First-principles data

Compound & Space group & Case & Theory & Remark & ρ_res [uOhm cm] \\
\hline
NiSi2 & Fm-3m & antisite disorder, long-range order parameter 0.50, where 1 is ordered and 0 random, atoms at rest, averaged over directions & PBEsol + Kubo-Greenwood & not checked against measurements; a cell changed shape, which a film might not allow; not fully relaxed & 110 \\